Calculated properties

| compound | system | theory | remark | relaxation volume (charge +2, Fermi level at the valence band top) [Å³] | relaxation volume (charge +2, Fermi level at the conduction band bottom) [Å³] | slope of the formation energy with tensile biaxial strain in the (001) plane (charge +2, Fermi level at the valence band top) [meV/%] | slope of the formation energy with tensile strain under uniaxial stress along [100] (charge +2, Fermi level at the valence band top) [meV/%] |
|---|---|---|---|---|---|---|---|
| β-Si3N4 | silicon–hydrogen defect pair (Si_N–H_i), most favourable atomic arrangement for each defect charge | DFT-r2SCAN | the pair may not be bound; not checked against measurements | 18.3 | 22.9 | -744 | -215 |